DFT results

O2 adsorbed on α-quartz SiO2(10-10) with 7.6 vicinal silanol groups per square nanometre, coverage 0.76 per nm², intact | r2SCAN+rVV10 (remark: this method missed its lab check) | adsorption energy (negative if bound): -0.14 eV
RuH2(PF3)4 adsorbed on Al-terminated RuAl(100) precovered with 13.6 H per nm², 1.61 nm² cell | rev-vdW-DF2 (remark: this method missed its lab check on clean surfaces; an adsorbed state may be short-lived; it may split as it lands) | adsorption energy (negative if bound): -1.43 eV
Si(100)-(2×1) with one NH2 and one H on each dimer (NH2 all on the same side of the row) and adsorbed Si2H6, coverage 0.85 per nm², intact | HSE06-D3//r2SCAN+rVV10 (remark: not checked against measurements; at best metastable, as a reacted form is lower in r2SCAN+rVV10) | adsorption energy (negative if bound): -0.42 eV
NiCl2 adsorbed on Al-terminated NiAl(100) | r2SCAN+rVV10//rev-vdW-DF2 (remark: the same calculation in rev-vdW-DF2 missed its lab check) | adsorption energy (negative if bound): -5.37 eV | formation energy (against Ni(s), HCl(g) and H2(g)): -4.30 eV
chd adsorbed on Rh(111) precovered with 9.9 F per nm², 1.01 nm² cell, chd: 1,3-cyclohexadiene | RPBE//rev-vdW-DF2 (remark: the same calculation in rev-vdW-DF2 missed its lab check on clean surfaces) | adsorption energy (negative if bound): -0.38 eV | change in adsorption energy from the clean surface (positive if weaker): 0.32 eV
MoCl5 adsorbate on a clean In0.5Ga0.5As(110) substrate, coverage 0.69 per nm², intact | ωB97M-V//r2SCAN+rVV10 (remark: the same calculation in r2SCAN+rVV10 missed its lab check; partly dissociated, with a bond stretched by over 18%; the alloy is an ordered stand-in) | adsorption energy (negative if bound): -2.71 eV
Si2H6 on EtCp-precovered (1.9 nm⁻²) Ni/Si-terminated NiSi(111), 1.54 nm² cell | r2SCAN+rVV10//rev-vdW-DF2 (remark: the same calculation in rev-vdW-DF2 missed its lab check on clean surfaces) | adsorption energy (negative if bound): -0.44 eV
Hf(NMe2)4 adsorbed on bare Ge(111), with adatoms and rest atoms (2×2), coverage 0.60 per nm², intact | rev-vdW-DF2//r2SCAN+rVV10 (remark: the same calculation in r2SCAN+rVV10 missed its lab check) | adsorption energy (negative if bound): -1.10 eV
Mo((CH3)3CN)2Cl2 adsorbed on Mo(110) precovered with 14.3 Zn per nm², 1.75 nm² cell | rev-vdW-DF2 (remark: this method missed its lab check on clean surfaces; an adsorbed state may be short-lived) | adsorption energy (negative if bound): -1.39 eV
HfI4 precursor or reactant on an unpassivated monoclinic ZrO2(-111) surface, coverage 0.75 per nm², intact | HSE06-D3//r2SCAN+rVV10 (remark: not checked against measurements) | adsorption energy (negative if bound): -4.57 eV
RuO4 adsorbed on Ru/Si-terminated CsCl-type RuSi(110) precovered with 6.2 Cl per nm², 0.97 nm² cell | r2SCAN+rVV10//rev-vdW-DF2 (remark: the same calculation in rev-vdW-DF2 missed its lab check on clean surfaces; the surface itself rearranges; the layer rearranges into a higher form than its reference, and a lower one may exist; the search may have missed a lower arrangement of the layer) | adsorption energy (negative if bound): -4.75 eV | change in adsorption energy from the clean surface (positive if weaker): 0.69 eV
adsorbed O2 on amorphous Ta2O5 at an OH coverage of 4.7 groups per nm², coverage 0.79 per nm², intact | rev-vdW-DF2//r2SCAN+rVV10 (remark: not checked against measurements; one small patch, and a learned potential made the glass; the surface is metastable, as it has a lower form) | adsorption energy (negative if bound): -0.16 eV